At the PBEsol+DMFT level, CoPd₂(001) [C2/m] (film 17.8 angstroms in thickness) shows a largest persistent d-electron local moment in the paramagnet of 1.787 Bohr magnetons and a largest instantaneous d-shell magnetic moment of 1.977 Bohr magnetons. At the HSE06 level, the (110) surface of Ag2Cu7 [I4/mmm] (5.8 Å film) shows an electronic density of states near the Fermi level (within about 0.2 eV) of 0.218 states/eV per atom. At the OFR2 level, neutral antisite Rh on the Nb sublattice in TaNbMoRh [F-43m] (32-atom supercell, elemental reference states) (remark: doubtful: it includes the strain energy of another functional's geometry) shows a defect formation energy of 0.2 eV. At the HSEsol level, Ti₂Cu₃Si(10-10) [P6₃/mmc] (film 12.6 angstroms in thickness) shows a computed band gap E_g of 0.0 eV.